Computed values

HfO₂ with the monoclinic P21/c structure, Al acceptors on 6.25% of the cation sublattice, O-site vacancies (1.56%) providing charge compensation, in-plane lattice fixed to the polar phase's (001) plane at -1% biaxial strain, most stable orientation of this phase, one Hf₃₀Al₂O₆₃ special quasirandom structure | DFT (LDA) (remark: not checked against measurements) | shortest cell edge in the pseudocubic setting: 4.909 angstrom | intermediate pseudocubic lattice parameter: 5.115 angstrom | largest of the three pseudocubic cell lengths: 5.238 angstrom
Mo(110) with 3.6 Br/nm² on the terrace, etch step *MoBr2 + *Br → MoBr3(g) (the Mo is an adatom, and takes Br from the terrace), 1.12 nm^2 surface supercell | r2SCAN+rVV10 (remark: not checked against measurements; a higher saddle may lie on the way; a lower path may exist; other bonds change too) | Ea: 0.82 eV | barrier for the reverse step, starting from the adsorbed products: 0.41 eV
the reaction 2 Ru(Me-amd)2(CO)2(g) + 4 SiHCl3(g) → Ru2Si3(s) + SiCl4(g) + 4 CH3NCCH2(g) + 4 HCN(g) + 4 CO(g) + 4 H2(g) + 8 HCl(g), Me-amd: N,N'-dimethylacetamidinate | r2SCAN+rVV10//rev-vdW-DF2 (remark: this method missed its lab check, putting depositions too far uphill) | electronic energy of reaction: 22.70 eV | ΔG_rxn (200 °C, each gas at 1 bar): 7.57 eV | ΔG_rxn (300 °C, each gas at 1 bar): 4.89 eV | ΔG_rxn (400 °C, each gas at 1 bar): 2.20 eV
Rh (Fm-3m), free-standing 1.1 nm thick (111) film, 5 atomic layers, with 8 N atoms/nm² adsorbed in an ordered layer on the top face, 300 K, current along [10-1], by projection on atomic spheres | DFT-r2SCAN (remark: magnetic here, unlike the bulk, perhaps spuriously; functionals differ widely on its moments; the adsorbed layer is unstable against desorbing as molecules) | ballistic conductance fraction on the N adatoms: 1.5 % | fraction of the ballistic conductance carried by layer 1 from the top: 15.0 % | fraction of the ballistic conductance carried by layer 2 from the top: 22.0 % | fraction of the ballistic conductance carried by layer 3 from the top: 18.8 % | fraction of the ballistic conductance carried by layer 4 from the top: 20.5 % | fraction of the ballistic conductance carried by layer 5 from the top: 22.2 %
aqueous-phase deprotonation [Co(NH₃)(H₂O)₅]³⁺ → [Co(NH₃)(OH)(H₂O)₄]²⁺ + H⁺ | ωB97M-V/SMD//B3LYP-D4 with no outer waters and a literature proton hydration energy (remark: this method missed its lab check; the method's mean absolute error on like measurements is 4.1 log units) | pKa value at 25 °C: -6.2 | standard-state reaction Gibbs free energy (25 °C): -35.2 kJ/mol
hydroxylated wurtzite ZnO(10-10), with 3.0 terminal OH, 3.0 bridging OH and 3.0 H2O per nm², reaction O-H* + ZrCl4 → O-ZrCl3* + HCl (first ligand exchange), periodic surface cell, 1.34 nm² | transition-state theory on r2SCAN+rVV10 (remark: this method missed its lab check on barriers; other bonds change too; the saddle may be that of another motion) | lg(k/s⁻¹), adsorbed state → TS, at 100 °C: -4.0 | lg(k/s⁻¹), adsorbed state → TS, at 200 °C: -0.7 | lg(k/s⁻¹), adsorbed state → TS, at 300 °C: 1.5 | lg(k/s⁻¹), adsorbed state → TS, at 400 °C: 3.0
the gas-phase dissociative ionization e⁻ + As(OH) → As + OH⁺ + 2 e⁻ | PBE0-D3(BJ)//ωB97X-D3(BJ) (remark: not checked against measurements) | 0 K thermochemical limit for the reaction: 16.15 eV
Ga solute occupying a host-atom site in the Σ5 (210)/[001] symmetric tilt GB of fcc Al, 32-site bicrystal, 4.0 Å wide at its narrowest, GBs every 15 Å, one Ga atom per 0.18 nm² of GB, strained along the GB normal at 0 K with lateral lattice constants fixed, ε = 0 at the pristine bicrystal length, positive = tensile | RPBE | stress along the loading direction at 12% strain: 4.7 GPa
TiO₂ in the rutile structure, (101) epilayer at 25% of the pseudomorphic strain on IrO₂, SG P21/c | DFT (LDA) (remark: not checked against measurements) | strain energy E_strain relative to the zero-stress cell: 0.5 meV per formula unit | in-plane stress (σxx + σyy)/2 (tensile positive): -0.8 GPa | in-plane strain imposed via the basal lattice parameter (positive = tensile): -0.61 % | in-plane epitaxial strain applied through c (positive for tension): 1.89 %
zb-ZnO:In with In on 4.17% of cation sites and compensating cation vacancies on 2.08%, zero pressure, one Zn₄₅In₂O₄₈ SQS | HSE06 on r2SCAN+rVV10 geometries (remark: not checked against measurements) | highest occupied level relative to that of the wurtzite phase, aligned at the anions: -0.05 eV | CBM offset from the wurtzite phase with alignment at the anions: -0.12 eV
amorphous In-Ga-Zn oxide (In:Ga:Zn = 2:1:1), Ga atom (bonded to 5 O; to 4 O without the defect; 3.85 Å from the defect) at interstitial H (charge +1; as a hydroxyl; nearest metals Ga at 2.3 Å, In at 2.4 Å, Ga at 2.5 Å, Ga at 2.8 Å and In at 3.0 Å) | DFT-r2SCAN (remark: not checked against measurements; a learned potential made the glass; without the cell's charged background, about 0.2 eV higher per unit of positive charge; with the core hole its sign may differ) | ΔEB(Ga 1s, initial state) with respect to the pristine-film Ga average: -0.15 eV | initial-state chemical shift of the Ga 1s XPS binding energy from the same atom's defect-free value: -0.22 eV
LiAg₂Al (Fm-3m), cell and coordinates from the r²SCAN meta-GGA | HSE06 + Boltzmann transport with a constant relaxation time (remark: the same calculation in r2SCAN missed its lab check on Hall coefficients for a constant mean free path) | normal Hall coefficient at 295 K (low field, negative for n-type conduction): 0.442 ×10⁻¹⁰ m³/C
dissociation of adsorbed CH₃ into CH₂* and H* on Si-terminated Mo₃Si(110) | rev-vdW-DF2 | TS C···H distance (bond cleavage): 1.76 angstrom | transition-state imaginary-mode wavenumber with immobile slab atoms, sign dropped: 871 cm^-1 | q_Bader(ads) at the TS: -1.00 e | change in forward activation energy on including zero-point energy: -0.13 eV
amorphous In-Ga-Zn oxide (In:Ga:Zn = 1:1:2), Ga atom (bonded to 4 O; 2.37 Å from the defect) at interstitial H (charge -1; as a hydroxyl; nearest metals Ga at 2.4 Å, In at 2.7 Å, In at 2.8 Å, Zn at 3.0 Å and In at 3.0 Å) | DFT-r2SCAN (remark: not checked against measurements; a learned potential made the glass; it may ionize in a larger cell; metals trap two of the electrons, and in HSE06 such forms are almost never as stable as charge +1; includes a lasting rearrangement of the glass; without the cell's charged background, about 0.2 eV higher per unit of positive charge; with the core hole its sign may differ) | ΔEB(Ga 1s, initial state) with respect to the pristine-film Ga average: 0.19 eV | initial-state chemical shift of the Ga 1s XPS binding energy from the same atom's defect-free value: 0.04 eV
the aqueous cleavage of the Si-H bond of Si(OSiH3)2(SiH3)-H (a cluster model of silicon's native oxide) by HF2⁻, 3 further explicit waters, etchant at 1 mol/L, associative path | PBE0-D3(BJ)/SMD//B3LYP-D4 (remark: this method missed its lab check; a lower path may exist) | ΔG‡ at 25 °C (maximum rise in G from the reactants or any prior minimum): 107.0 kJ/mol | log10 of the reaction rate per bond in 1/s from the Eyring equation at 25 °C with 1 M etchant: -5.9
Nb on Hf's site in a stack of monoclinic HfO₂(010) between TiN(001) electrodes with 3.7 more O per nm², distance 2.9 Å to the electrode's outermost atomic plane, interface 1, bonds to 6 O, 9.4×10¹³ cm⁻² | DFT-r2SCAN (remark: one site in one model; only its sign was checked against measurements) | ΔΦB,n (> 0 when the effective work function increases): -0.01 eV